[rev-vdW-DF2 with spin-orbit coupling] AbbA–CaaC–AbbA–BccB-stacked 4L GaSe, bottom-up stacking notation, uppercase anions (remark: not checked against measurements): V_2 − V_1 (mean electrostatic potential at each layer's atoms, layers numbered from the bottom) = 38.2 mV, V_3 − V_2 (mean electrostatic potential at each layer's atoms, layers numbered from the bottom) = -25.2 mV, V_4 − V_3 (mean electrostatic potential at each layer's atoms, layers numbered from the bottom) = -37.0 mV
[HSE06 hybrid DFT] alpha-quartz SiO2 in P3221, F on O's site next to Hf on Si's site, net spin 0 μB at charge +1 and 1 μB at charge 0, in a metastable form at charge 0 (remark: it has rearranged away from the named sites; one charge is never the lowest (negative U); from an extrapolated curve; such values missed their lab check): Franck–Condon relaxation energy in charge state 0 after a vertical transition from charge state +1 = 1.76 eV
[HSE06 ΔSCF on r²SCAN geometries] a-InGaZnO (In:Ga:Zn = 1:1:2), O atom (of a hydroxyl; neighbours Ga at 2.07 Å (which has 5 O), In at 2.12 Å (4 O); H at 0.979 Å; 0.98 Å from the defect) at interstitial H (charge +1; as a hydroxyl; nearest metals Ga at 2.5 Å, In at 2.6 Å, In at 2.7 Å, Ga at 2.9 Å and Zn at 3.0 Å) (remark: a learned potential made the glass; without the cell's charged background, about 0.2 eV higher per unit of positive charge): O 1s chemical shift in binding energy, referenced to the average of all O sites in the defect-free film = 1.55 eV
[r2SCAN meta-GGA] interstitial H near the Al2O3/In-terminated InAs(001) interface, 2.0 Å into the InAs from interface 2, the lower cation-terminated (001) face of InAs against Al2O3, bonded to 1 As at charge +1, bonded to 1 In at charge -1 (remark: one site in one model; shallow levels aren't counted; includes a wider rearrangement of the stack): sole stable charge state within the InAs band gap = 1 e